- In2Al2AsSb3 in Fmm2, orthorhombic: PET-OMat-S (machine-learned potential) formation energy per atom -0.16 eV/atom